DFT results

Crystal  Space group  Functional  Average Bader volume of Sn [Å³]  Average Bader volume of S [Å³]  Average Bader volume of Br [Å³]
Sn₇SBr₁₂  R3̄, No. 148  r²SCAN+rVV10  23.2  28.2  39.7